{"formula": "Fm-3m SrF2(111) on P4_12_12 SiO2(001)", "xc": "r²SCAN+rVV10", "closest atomic contact across the interface [Å]": 1.62, "dipole-induced potential shift at the interface [eV]": -2.62}